Simulation summary

HSE run on zinc-blende SiC, Co_Si center, 3C polytype, charge -1, spin 2, about D2d symmetry, nucleus: Si with 4 C at 1.85 to 1.89 Å, 3.08 Å from the atom with the most spin, mean of 8 alike (remark: the isotropic part lacks core polarization) finished: ²⁹Si a_iso = -1.01 MHz, ²⁹Si anisotropic hyperfine parameter b (with A∥ = a + 2b) = -0.43 MHz
RPBE//rev-vdW-DF2 run on SiH2I2 on the Ni-terminated (100) surface of δ-Ni2Si (axes b < a < c) bearing 13.4 Si atoms per nm², 1.05 nm² cell (remark: the same calculation in rev-vdW-DF2 missed its lab check on clean surfaces) finished: surface binding energy of the adsorbate, Eb (negative if bound) = 0.29 eV